Calculated properties

| formula | space group | theory | result |
|---|---|---|---|
| rhombohedral YAu4ZnAl2 | R-3m | DFT-r2SCAN | worst-axis resistivity scaling figure of merit ρ0 × λ 18.2 ×10⁻¹⁶ Ω m² |
| monoclinic Mn2ZnGa2 | C2/m | DFT-r2SCAN | E_f -0.05 eV per atom |